DFT results

## pair of neutral Rh and Xe atoms in vacuum, lowest state found, a positive value means Xe is the positive end of the dipole
scalar-relativistic r²SCAN results
electric dipole moment at an internuclear distance of 1.4 Å: -0.77 D
electric dipole moment at an internuclear distance of 1.5 Å: -0.90 D
electric dipole moment at an internuclear distance of 1.6 Å: -0.88 D
electric dipole moment at an internuclear distance of 1.8 Å: -1.43 D
electric dipole moment at an internuclear distance of 2 Å: -0.95 D
electric dipole moment at an internuclear distance of 2.2 Å: -0.45 D

## gaseous InCl2(NC4H8), name: dichloro(pyrrolidino)indium
ωB97M-V without VV10//ωB97X-D3(BJ) results
dipole moment μ: 3.12 D

## pair of neutral Kr and Re atoms in vacuum, lowest state found, a positive value means Re is the positive end of the dipole
scalar-relativistic r²SCAN results
electric dipole moment at an internuclear distance of 0.8 Å: -1.84 D
electric dipole moment at an internuclear distance of 0.9 Å: -1.06 D
electric dipole moment at an internuclear distance of 1 Å: -1.47 D
electric dipole moment at an internuclear distance of 1.1 Å: -1.12 D
electric dipole moment at an internuclear distance of 1.2 Å: -0.72 D
electric dipole moment at an internuclear distance of 1.3 Å: -0.56 D

## gaseous BF2(OH), name: difluoro(hydroxy)borane
ωB97M-V without VV10//ωB97X-D3(BJ) results
dipole moment μ: 1.95 D

## gaseous Hf(SiH2F)F3
ωB97X-D3(BJ) results
μ: 1.49 D

## gaseous Ga(C8H20N3)Cl2 (C8H20N3 has SMILES CN(C)CC[N-]CCN(C)C), from the crystal with space group P21/c, 4 formula units per primitive cell, an ordered model of a disordered crystal
rev-vdW-DF2 results
μ: 3.74 D
mean Ga-Cl bond length: 2.220 Å
mean Ga-N bond length: 2.130 Å

## gaseous ZnCl2(NHMe2)
PBE0-D3(BJ) results
μ: 6.24 D
highest occupied molecular orbital eigenvalue, ε_HOMO: -8.05 eV
theoretical HOMO–LUMO gap: 7.24 eV
E_ZPVE: 257.3 kJ mol⁻¹
standard absolute molar entropy, 298 K: 409 J/(mol K)
harmonic wavenumber of the strongest infrared band: 440 1/cm

## gaseous SiH2(CH3)2
PBE0-D3(BJ) results
molecular dipole moment: 0.80 D
orbital energy of the HOMO, ε_HOMO: -8.81 eV
theoretical HOMO-LUMO gap: 8.65 eV
zero-point energy, E_ZPE: 236.2 kJ mol⁻¹
S⦵ at 298 K: 297 J/(mol K)

## an isolated pair of neutral Mg and Os atoms, lowest electronic state found, positive if the Os end is positive
scalar-relativistic r²SCAN results
electric dipole moment at an internuclear distance of 2 Å: 0.06 D
electric dipole moment at an internuclear distance of 2.2 Å: -0.15 D
electric dipole moment at an internuclear distance of 2.4 Å: -0.47 D

## pair of neutral La and Au atoms in vacuum, lowest state found, a positive value means Au is the positive end of the dipole
scalar-relativistic r²SCAN results
electric dipole moment at an internuclear distance of 0.4 Å: -3.37 D
electric dipole moment at an internuclear distance of 0.45 Å: -2.72 D
electric dipole moment at an internuclear distance of 0.5 Å: -3.22 D
electric dipole moment at an internuclear distance of 0.6 Å: -2.19 D
electric dipole moment at an internuclear distance of 0.7 Å: -1.55 D
electric dipole moment at an internuclear distance of 0.8 Å: 2.56 D

## gaseous RuH(OSiH3)(C2H5)Cp(CO)
ωB97X-D3(BJ) results
remark: a species has a lower, rearranged form
μ: 5.38 D

## gaseous Al2Me6, name: trimethylaluminium dimer
ωB97M-V without VV10//ωB97X-D3(BJ) results
dipole moment μ: 0.22 D